formula & symmetry & case & functional & remark & result & lab value \\
\hline
InGeI3 & Pnma & - & r2SCAN+rVV10 & - & formation energy per atom -0.4 eV atom⁻¹ & - \\
tetragonal CoV & No. 123 & - & GGA-PBE & - & highest magnetic moment on any atom 0.23 μB; volume magnetization μ$_{0M}$ 0.00 T; modulus of the electron spin polarization P(E$_F$) 0.0 %; energy change from FM to the most stable non-FM ordering -1 meV per magnetic atom & - \\
tetragonal Cs$_2$F$_4$Ni & No. 139 & - & r²SCAN & - & highest magnetic moment on any atom 1.69 μB; volume magnetization μ$_{0M}$ 0.00 T; energy change from FM to the most stable non-FM ordering -60.1 meV per magnetic atom & - \\
MnF3 & P21/c & element: Mn & r2SCAN+U+V (U and V by linear response) & - & largest magnetic moment on any atom calculated with r2SCAN+U+V 3.33 μB & - \\
rhombohedral Ag$_2$NbO$_6$Ru & No. 148 & - & r²SCAN & - & highest magnetic moment on any atom 1.32 μB; volume magnetization μ$_{0M}$ 0.00 T; modulus of the electron spin polarization P(E$_F$) 0.0 %; energy change from FM to the most stable non-FM ordering -131 meV per magnetic atom & - \\
BaLaNiRuO6 & F-43m & - & r²SCAN & - & formation energy per atom -2.3 eV atom⁻¹ & - \\
orthorhombic B$_8$CeY & No. 65 & - & r²SCAN & the magnetic order is undecided & magnetic moment per atom 0.0 Bohr magnetons per atom & - \\
rhombohedral GeTc$_3$ & No. 166 & - & r²SCAN & - & magnetic moment per atom 0.0 Bohr magnetons per atom & - \\
Nb12Re5S2 & I4/mmm & - & r2SCAN+rVV10 & - & magnetic moment per atom 0.0 Bohr magnetons per atom & - \\
monoclinic CuLuSe$_2$ & No. 10 & - & r2SCAN+D4 & - & magnetic moment per atom 0.0 Bohr magnetons per atom & - \\
NaBePO4 & I-4 & - & DD-r2SCANH & - & E$_g$^dir − E$_g$ (DD-r2SCANH) 0.09 eV & - \\
tetragonal B$_2$CNi$_2$Yb & No. 139 & - & r²SCAN & - & crystal density 8.50 g/cc; energy above the lowest-energy combination of other phases -45 meV/atom; atomisation energy per atom 5.73 eV atom⁻¹; density of states at the Fermi level 0.45 per eV per atom & - \\
rhombohedral Co$_{11}$Ni$_6$Th$_2$ & No. 166 & - & r²SCAN & - & cell volume per atom 13 Å³/atom & - \\
rhombohedral InO$_6$Sr$_2$Ta & No. 148 & - & r²SCAN & - & crystal density 7.00 g/cc; energy above the lowest-energy combination of other phases 6 meV/atom; atomisation energy per atom 6.07 eV atom⁻¹ & - \\
tetragonal Ba$_5$CdPt$_2$ & No. 140 & - & r²SCAN & - & crystal density 6.50 g/cc; atomisation energy per atom 3.42 eV atom⁻¹ & - \\
trigonal CaMn$_2$N$_2$ & No. 164 & - & r2SCAN linear response & - & linear-response magnon speed 48.2 km/s & - \\
rhombohedral Br$_6$Cs$_3$La & No. 146 & - & r2SCAN0 & - & computed direct band gap 6.77 eV; crystal density 3.49 g/cc; energy above the lowest-energy combination of other phases 32 meV/atom & - \\
cubic GeNaNi & No. 198 & - & r²SCAN & - & crystal density 4.23 g/cc; energy above the lowest-energy combination of other phases 209 meV/atom; atomisation energy per atom 3.24 eV atom⁻¹; density of states at the Fermi level 0.49 per eV per atom & - \\
hexagonal Ag$_3$As$_2$Mn$_3$Sb & No. 189 & - & r²SCAN & - & formation energy per atom -0.1 eV atom⁻¹ & - \\
CaPt(OH)6 & P-31c & - & r2SCAN+rVV10 & - & cell volume per atom 10 Å³/atom & - \\
rhombohedral As$_2$BaGeMg$_4$ & No. 166 & - & r2SCAN+rVV10 & - & formation energy per atom -0.9 eV atom⁻¹ & - \\
rhombohedral Ga$_3$GeNi$_4$ & No. 146 & - & GGA-PBE & - & formation energy per atom -0.4 eV atom⁻¹ & - \\
orthorhombic BiCrO$_3$ & No. 63 & - & r2SCAN+U & - & magnetic moment per atom 0.0 Bohr magnetons per atom & BiCrO3 (C2/c): saturation moment per atom 0.01 μB (in a saturating field, approximate weak net moment of antiferromagnet, below 120 K) \\
tetragonal AlCu$_3$ & No. 139 & (100) surface plane & r²SCAN & - & surface energy σ 1.8 J m⁻² & - \\
Ca3P3N7 & P2/c & - & G0W0 with the Bethe-Salpeter equation (from r2SCAN) & - & energy of the lowest-lying direct excitonic state at the G₀W₀+BSE level 5.05 eV; computed E$_b$ of the optical-gap exciton 0.53 eV & - \\
monoclinic K$_2$O$_{11}$P$_4$ & No. 5 & - & GGA-PBEsol & - & crystal density 2.26 g/cc & - \\
tetragonal Fe$_4$O$_{11}$Sr$_4$ & No. 139 & - & r2SCAN+U & - & computed E$_{gap}$ 0.8 eV & - \\
orthorhombic CrLi$_2$O$_4$ & No. 31 & - & r²SCAN & - & crystal density 2.46 g/cc; energy above the lowest-energy combination of other phases 20 meV/atom; atomisation energy per atom 4.69 eV atom⁻¹ & CrLi2O4 (phenacite structure, R-3): density 2.426 g/cm³ \\
rhombohedral F$_6$Mn$_3$Zr & No. 166 & - & r2SCAN+U & - & cell volume per atom 30 Å³/atom & - \\
rhombohedral I$_2$Lu$_2$N$_3$Ta & No. 160 & - & r2SCAN+rVV10 & - & cell volume per atom 20 Å³/atom & - \\
La2SbI2 & R-3m & - & r2SCAN+rVV10 & - & magnetic moment per atom 0.0 Bohr magnetons per atom & - \\
orthorhombic BiIRa$_2$ & No. 38 & - & r2SCAN+rVV10 & - & cell volume per atom 45 Å³/atom & - \\